Simulation summary

At the r²SCAN level, a fluorine substitutional on phosphorus (FP) in InP (indium monophosphide) (neutral, F relaxed off the site, like an interstitial beside a vacancy) shows a distance of the fluorine atom from its nominal lattice position of 1.16 Å.

At the r²SCAN level, a fluorine substitutional on arsenic (FAs) in InAs (indium monoarsenide) (charge +2, F relaxed off the site) shows a distance of the fluorine atom from its nominal lattice position of 0.82 Å.

At the r²SCAN level, a substitutional fluorine impurity (FC) in cubic diamond (carbon) (charge +1) shows a distance of the fluorine atom from its nominal lattice position of 0.32 Å.

According to r²SCAN, F on O's site in rutile GeO2 (space group P42/mnm) (charge +1) has a distance of the fluorine atom from its nominal lattice position of 0.01 Å.